HISS run on SnGe4Se4Te(11-20) (space group R3m, #160), 8.0 Å thick finished: ionisation energy = 5.37 eV
DFT-HSE06 run on SrZnSi (space group P63/mmc) finished: calculated energy gap = 0.00 eV
DFT-PBEsol run on Li3CuCl4 (space group R3m) finished: stiffness matrix element C13 = 21.53 GPa, stiffness matrix element C33 = 48.67 GPa, stiffness matrix element C44 = 7.02 GPa, Poisson's ratio νH in the Hill approximation = 0.373, longitudinal wave speed cL in a polycrystal = 4.293 km/s, transverse sound velocity vt of the polycrystalline aggregate = 1.932 km/s
optB86b-vdW run on TiSiC2 (space group R3m), V substituting for Ti (site 2 of 2), 1 in 8 (remark: doubtful: it includes the strain energy of another functional's geometry) finished: ΔE_sub = 0.76 eV
DFT-HSE06 run on BaPtZn (space group P63/mmc), neutral Zn-on-Pt antisite, 36-atom cell, from the pure elements (remark: doubtful: it includes the strain energy of another functional's geometry) finished: E_f = 1.85 eV
DFT-HSE06 run on RbCrI3 (space group C2/m), (100) surface, 6.8 Å film (remark: doubtful: the cell's symmetry or starting geometry may have kept it from a lower structure) finished: specific surface energy = 0.08 J/m^2
mBEEF run on SnAg2BeS4(100) (space group I-42m, #121), 10.5 Å thick finished: electron affinity χ = 4.60 eV
DFT-HSE06 run on Bi4Zr3Hf (space group Pmmn, #59) finished: DOS near EF (about ±0.4 eV) = 0.479 states/eV per atom